DFT results

HSE06 on r2SCAN geometries gives a Ga atom (neighbours O at 1.84, 1.89 and 1.90 Å; H at 1.53 Å; nearest metal Zn at 2.83 Å; 1.53 Å from the defect) at an O vacancy holding one H (charge +1; as H on metal; the missing O was bonded to 3 Ga; nearest metals Ga at 1.7 Å, Ga at 2.7 Å, Ga at 2.8 Å, Ga at 3.1 Å and Ga at 3.4 Å) in Ga-Zn-O in the amorphous phase (Ga:Zn at. ratio 5:1) (remark: such values missed their lab check; a learned potential made the glass) a quadrupole coupling C_Q of ⁷¹Ga of -30.5 MHz and a field-gradient asymmetry η of 0.46.

HSE06 on r2SCAN geometries predicts that a Ga atom (neighbours O at 1.90, 1.95, 1.95 and 2.04 Å; H at 1.70 Å; nearest metal Zn at 2.84 Å; 1.7 Å from the defect) at an O vacancy holding one H (charge +1; as H on metal; the missing O was bonded to 1 In, 1 Ga and 1 Zn; nearest metals Ga at 2.1 Å, Zn at 2.1 Å, In at 2.7 Å, Ga at 2.7 Å and Zn at 3.1 Å) in non-crystalline In–Ga–Zn oxide with [In]:[Ga]:[Zn] = 1:4:1 (remark: such values missed their lab check; a learned potential made the glass) has a quadrupole coupling C_Q of ⁷¹Ga of 13.0 MHz and a field-gradient asymmetry η of 0.86.

LAK on r2SCAN geometries predicts that a Ga atom (bonded to 6 O at 1.80 to 2.23 Å) in In-Ga-O in the amorphous phase (In:Ga at. ratio 1:5) (non-defective cell, melt-quench realization 5) (remark: such values missed their lab check; a learned potential made the glass) has a quadrupole coupling C_Q of ⁷¹Ga of -38.6 MHz.

LAK on r2SCAN geometries gives a Ga atom (bonded to 4 O; 3.75 Å from the defect) at an O vacancy holding one H (charge -1; as H on metal; the missing O was bonded to 2 Ga and 1 Zn; nearest metals Ga at 1.8 Å, Ga at 1.8 Å, Zn at 2.4 Å, Zn at 3.0 Å and Zn at 3.3 Å) in Ga-Zn-O in the amorphous phase (Ga:Zn at. ratio 1:1) (remark: such values missed their lab check; a learned potential made the glass; metals trap two of the electrons; the sign means little, as η is near 1) a quadrupole coupling C_Q of ⁷¹Ga of -14.7 MHz.

r2SCAN predicts that a Ga atom (bonded to 5 O; 3.45 Å from the defect) at an O vacancy with one H 4.1 Å away (charge -1; as H on metal; the missing O was bonded to 2 Ga and 1 Zn; the metals nearest to the vacant site are In at 2.0 Å, In at 2.1 Å, In at 2.4 Å, Ga at 2.8 Å and Ga at 3.5 Å) in amorphous-phase InGaZnO4 (remark: such values missed their lab check; a learned potential made the glass; it may ionize in a larger cell; metals trap two of the electrons, and in HSE06 such forms are almost never as stable as charge +1) has a quadrupole coupling C_Q of ⁷¹Ga of -13.4 MHz and a field-gradient asymmetry η of 0.40.

LAK on r2SCAN geometries predicts that a Ga atom (bonded to 4 O at 1.83 to 1.89 Å) (the 3rd highest in coupling of 3 such) in amorphous Ga-Zn oxide (Ga:Zn = 2:1) (defect-free, quenched sample 7) (remark: such values missed their lab check; a learned potential made the glass) has a quadrupole coupling C_Q of ⁷¹Ga of -9.9 MHz.

r2SCAN gives a Ga atom (bonded to 4 O; 3.68 Å from the defect) at an O vacancy holding one H (charge -1; as H on metal; the missing O was bonded to 3 In and 1 Ga; nearest metals In at 2.1 Å, In at 2.2 Å, Ga at 2.5 Å, In at 2.7 Å and In at 3.6 Å) in In-Ga-O in the amorphous phase (In:Ga at. ratio 3:1) (remark: such values missed their lab check; a learned potential made the glass; it may ionize in a larger cell; metals trap two of the electrons, and in HSE06 such forms are almost never as stable as charge +1) a quadrupole coupling C_Q of ⁷¹Ga of 17.5 MHz and a field-gradient asymmetry η of 0.16.

LAK on r2SCAN geometries predicts that a Ga atom (bonded to 4 O; 3.46 Å from the defect) at an O vacancy (charge +2; the missing O was bonded to 2 In, 1 Ga and 1 Zn; nearest metals In at 2.3 Å, In at 2.6 Å, Zn at 2.7 Å, Ga at 2.7 Å and In at 3.4 Å) in non-crystalline In–Ga–Zn oxide with [In]:[Ga]:[Zn] = 2:3:1 (remark: such values missed their lab check; a learned potential made the glass) has a quadrupole coupling C_Q of ⁷¹Ga of 12.6 MHz.

LAK on r2SCAN geometries gives a Ga atom (bonded to 4 O at 1.82 to 1.87 Å) in amorphous In-Ga oxide (In:Ga = 1:2) (defect-free, quenched sample 7) (remark: such values missed their lab check; a learned potential made the glass) a quadrupole coupling C_Q of ⁷¹Ga of 17.4 MHz.

LAK on r2SCAN geometries predicts that a Ga atom (bonded to 4 O at 1.80 to 1.92 Å) in amorphous Ga2O3 (defect-free, quenched sample 5) (remark: such values missed their lab check; a learned potential made the glass) has a quadrupole coupling C_Q of ⁷¹Ga of 27.7 MHz.

LAK on r2SCAN geometries predicts that a Ga atom (bonded to 5 O; 2.90 Å from the defect) at an O vacancy (charge +2; the missing O was bonded to 2 In and 1 Ga; nearest metals Ga at 2.0 Å, In at 2.3 Å, In at 2.6 Å, Ga at 2.9 Å and Ga at 3.7 Å) in In-Ga-O in the amorphous phase (In:Ga at. ratio 2:1) (remark: such values missed their lab check; a learned potential made the glass) has a quadrupole coupling C_Q of ⁷¹Ga of 10.5 MHz.

r2SCAN gives a Ga atom (bonded to 5 O; 3.81 Å from the defect) at an O vacancy holding two H (charge 0; as two H on metals; the missing O was bonded to 2 In and 1 Ga; nearest metals Ga at 2.0 Å, In at 2.0 Å, In at 2.2 Å, Ga at 3.2 Å and Ga at 3.4 Å) in non-crystalline In–Ga–Zn oxide with [In]:[Ga]:[Zn] = 3:2:1 (remark: such values missed their lab check; a learned potential made the glass) a quadrupole coupling C_Q of ⁷¹Ga of 17.8 MHz and a field-gradient asymmetry η of 0.82.